| Compound | Space group | Case | Theory | Remark | Result |
|---|---|---|---|---|---|
| elpasolite-type AlNaRb2F6 | - | substitutional vanadium on the Al site, site fraction 1/4 | HSE06 | doubtful: it includes the strain energy of another functional's geometry | energy of substitution 1.40 eV |
| AuSrP | I4_1md | (100) slab, slab thickness = 10.7 Å | r²SCAN | - | electronic DOS in a window of about ±0.2 eV centered on the Fermi energy 0.230 states/eV per atom |
| Ir2MoTi3 | Cmmm | (100) slab, slab thickness = 8.7 Å | r²SCAN | - | surface energy per unit area 2.60 J/m2 |
| Ti5Nb2Au | I4/mmm | - | BEEF-vdW | - | electronic DOS in a window of about ±0.4 eV centered on the Fermi energy 1.587 states/eV per atom |